r2SCAN run on GaAs, Fe_Ga, M_tot = 5 μ_B at q = 0, M_tot = 4 μ_B at q = -1 (remark: this method missed its lab check) finished: transition level ε(−/0) measured from the VBM = 0.48 eV, transition level ε(−/0) measured down from the CBM = 0.47 eV [lab value: GaAs (F-43m): defect level above the valence band = 0.59 eV (for Fe, deep acceptor (hole trap HL3), thermal emission energy), defect level below the conduction band = 0.85 eV (for Fe, 218 K, acceptor, substitutional, DLOS)]
DD-r2SCAN run on GaN, (V_Ga + Si_Ga) complex, M_tot = 1 μ_B at q = +1, M_tot = 2 μ_B at q = 0 (remark: the spin is unsure; may be a broken-symmetry spin state; such values missed their lab check) finished: emission bandwidth at 0 K for hole capture by a center of charge 0 = 0.41 eV
r2SCAN+rVV10 run on hydroxylated anatase TiO2(001) surface with a terminal OH density of 4.7 nm⁻², reaction O-H* + O-Ti(OMe)3* → (O)2Ti(OMe)2* + MeOH (later ligand exchange; following O-H* + Ti(OMe)4 → O-Ti(OMe)3* + MeOH; the grafted Ti is bonded to one O and one OH of the surface), 1.28 nm² surface cell (remark: not checked against measurements; may be largely strain; other bonds change too) finished: reaction energy to the separated products = 1.16 eV, desorption energy E_des (gaseous product) = 0.53 eV
PBEsol run on uncovered (0001) face of ruthenium, band of the rock of CH3 bonded to N (mixed with the antisymmetric deformation of CH3 bonded to N; the highest in wavenumber of 3 such; 4 modes per cell) at the reacting site after the step Ti(NMe2)4 → Ti(NMe2)3* + NMe2*, cell area 1.0 nm² (remark: not checked against measurements; the product may have lower forms) finished: IR intensity per cell from the dynamic dipole normal to the surface = 6.6 km/mol
PBEsol run on a-InGaZnO4 with 6.9 surface OH sites per nm², band of the symmetric Si-Cl stretch of Cl bonded to Si (mixed with the Si-Si stretch of Si bonded to three Cl and Si; the highest in wavenumber of 3 such; one mode per cell) at the reacting site before the step O-H* + O-Si(SiCl3)Cl2* → (O)2Si(SiCl3)Cl* + HCl (earlier: Si2Cl6 binds at O-H and loses Cl as HCl; SiCl3 = trichlorosilyl), cell area 1.2 nm² (remark: not checked against measurements; one small patch, and a learned potential made the glass; rough, from few k-points) finished: absolute IR intensity A per cell (E ∥ surface, both directions summed) = 66 km/mol
HSE06 run on Si, (Se_Si + Ge_Si) complex, M_tot = 1 μ_B at q = +1, M_tot = 0 μ_B at q = 0 (remark: such values missed their lab check) finished: emission bandwidth at 0 K for electron capture by a center of charge +1 = 0.06 eV, emission bandwidth at 0 K for hole capture by a center of charge 0 = 0.06 eV
rev-vdW-DF2//r2SCAN+rVV10 run on aminated (001) surface of monoclinic HfO2, bearing bridging NH2 and OH at 3.8 and 3.8 nm⁻², respectively, after adsorbing 5.7 HF per nm², removal of one surface atom as H2O(g), 1.05 nm² surface cell (remark: not checked against measurements; a rebuilt layer, which a real surface needn't reach; an upper bound; the starting surface has a lower form) finished: removal energy at the easiest site found, with any ligands taken from the surface = 1.49 eV
HSE06 run on an O vacancy near the interface of orthorhombic HfO2(100) on amorphous Al2O3, 4.2 Å into the amorphous Al2O3 from interface 1, at a site bonded to 3 Al (remark: one site in one model; shallow levels aren't counted; a lower structure may be missing) finished: lowest-energy charge state with the Fermi level at the valence-band maximum of orthorhombic HfO2 = 2 e, lowest-formation-energy charge state at the CBM of orthorhombic HfO2 = 0.00 e
rev-vdW-DF2 run on Rh(C2H4)2(acac) adsorbed on Rh(111) precovered with 10.2 H per nm², 1.57 nm² cell, acac: acetylacetonate (remark: this method missed its lab check on clean surfaces) finished: adsorption energy ΔE_ads (exothermic negative) = -2.12 eV
r2SCAN-D4//ωB97X-D3(BJ) run on gaseous ScCp2H, name: bis(cyclopentadienyl)hydridoscandium (remark: not checked against measurements) finished: VIE = 8.24 eV, IE_ad (rearranged cation structure) = 6.76 eV, adiabatic EA = 0.42 eV, vertical detachment energy of the anion = 0.44 eV
HSE06 ΔSCF run on HfO2 with an interfacial layer of SiO2 on Si0.75Ge0.25(001) strained to match silicon, Si atom (bonded to 1 S at 2.11 Å, 2 Ge at 2.34 Å and 1 Si at 2.42 Å; bonded to the added S; 0.9 Å into the Si0.75Ge0.25 from the Si0.75Ge0.25/SiO2 interface at the channel's lower face) at a Si dangling bond (backed by two Ge and one Si) with added S (charge -1; 0.2 Å into the Si0.75Ge0.25 from the Si0.75Ge0.25/SiO2 interface at the channel's lower face) in a stack (remark: atoms' shifts narrowly missed their lab check; one small model of the interface; the alloy is an ordered stand-in; the frozen core made Si's shifts 12% too large in test molecules) finished: Si 2p binding energy shift referenced to the average in the interior of defect-free Si0.75Ge0.25 = 0.31 eV
LAK on r2SCAN geometries run on amorphous oxide of In and Ga in the atomic ratio 2:1, O atom (bonded to 2 In and 1 Ga; to 2 In and 2 Ga without the defect; 3.49 Å from the defect) at an O vacancy (charge +2; the missing O was bonded to 1 In and 2 Ga; nearest metals Ga at 2.1 Å, In at 2.2 Å, Ga at 2.6 Å, Ga at 2.8 Å and In at 3.6 Å) (remark: such values missed their lab check; a learned potential made the glass; includes a lasting rearrangement of the glass) finished: nuclear quadrupole coupling constant C_Q of ¹⁷O = 5.01 MHz